crystal  symmetry  case  functional  remark  result
monoclinic HfO2  P21/c  interstitial C, net spin 1 μB at charge -3 and 0 μB at charge -4, in a metastable form at charge -3  HSE06  one charge is never the lowest (negative U); the same atoms are lower as another defect; the host also self-traps holes; such barriers missed their lab check, and real ones can be far lower  Marcus hole-capture barrier, q = -4 1.31 eV
alpha-quartz silica  No. 154  gold replacing silicon (Au_{Si}), total spin moment of 1 μB in the 0 charge state and 0 μB in the -1 charge state  HISS  such barriers missed their lab check, and real ones can be far lower  Marcus hole-capture barrier, q = -1 0.57 eV